triclinic AgSb₂Br₁₂ (space group P1̄) (ε_biax = +1.2% in the (001) plane) was studied in rVV10, where its atomic volume equals 31.0 A^3/atom.

Within r2SCAN, CuPt-type In₀.₅Ga₀.₅As is found to have an atomic volume of 25.6 A^3/atom.

Within PBEsol, Li2MgI4 (space group Imma) is found to have a total energy with respect to the Cmmm-ordered phase of 54.08 meV per atom and a hole effective mass mh* harmonically averaged over directions of 0.762 m₀.

Sr4PbSnS6 (space group C2/m) was studied in WC (remark: doubtful), where its electron band mass equals 0.23 m₀.

Within r2SCAN, rhombohedral CsGeF₃ (space group R3c) (remark: doubtful) is found to have an electron band mass of 1.09 m₀.

tetragonal YbNbO₄ (space group I4₁/amd) was studied in PET-OMat-S (machine-learned potential), where its single-crystal elastic constant C11 equals 231.1 GPa, its single-crystal elastic constant C12 equals 79.89 GPa, its single-crystal elastic constant C13 equals 83.81 GPa, its single-crystal elastic constant C33 equals 242.8 GPa and its single-crystal elastic constant C44 equals -0.16 GPa.

Within PBEsol, orthorhombic PtCo₄Ni₃ (space group Pmm2) (ε_biax = -1% in the (010) plane) is found to have a DOS near EF (about ±0.2 eV) of 1.093 states/eV per atom, a spin polarization near the Fermi level of -68.33 %, a largest single-site spin moment (m_max) of 1.762 Bohr magnetons, an energy difference ΔE with respect to the unstrained lattice of 2.121 meV per atom and a mean in-plane stress σ∥ (positive = tensile) of -3.333 GPa.

Within r2SCAN, tetragonal GdMn₂Si₂ (space group I4/mmm) (ε_biax = +0.8% in the (001) plane) is found to have a DOS near EF (about ±0.2 eV) of 0.635 states/eV per atom, a spin polarization near the Fermi level of -28.04 %, a largest single-site spin moment (m_max) of 6.776 Bohr magnetons, an energy difference ΔE with respect to the unstrained lattice of 1.625 meV per atom and a mean in-plane stress σ∥ (positive = tensile) of 2.061 GPa.

Within HSE06+D3, cubic C₄H₁₂Br₄FeAs (space group F4̄3m) (under 2 GPa pressure) is found to have an atomic volume of 13.4 A^3/atom.

Within GW (G₀W₀@HSE06), LiBa2CuP2 (space group P-6m2) is found to have a calculated direct gap Eg,dir of 1.305 eV.

Within AM05, cubic Ba₂TiSnO₆ (space group Fm3̄m) (ε_biax = -0.75% in the (001) plane) is found to have an energy difference ΔE with respect to the unstrained lattice of 1.564 meV per atom and a mean in-plane stress σ∥ (positive = tensile) of -2.538 GPa.

Within HSE06, tetragonal HfNb₂WO₁₀ (space group P4) (under 10 GPa pressure) is found to have a calculated Eg of 3.19 eV.

rhombohedral NpO₂F₂ (space group R3̄m) (uniaxial [112̄0] strain of +1%) was studied in rVV10, where its atomic volume equals 15.5 A^3/atom.

Within PET-MAD-S 1.6 (machine-learned potential), orthorhombic CaLaAlSn (space group Amm2) is found to have an E_f of -0.63 eV per atom.

Within HSE06, orthorhombic CdAl₂O₄ (space group Imma) (ε_biax = +1.5% in the (001) plane) is found to have a longest Al bond length in the first coordination shell of 2.074 Å and a lattice strain perpendicular to the (001) planes of -1.319 %.

Within r²SCAN+D3(BJ), tetragonal CHN (under 0.5 GPa pressure) is found to have an atomic volume of 12.1 A^3/atom.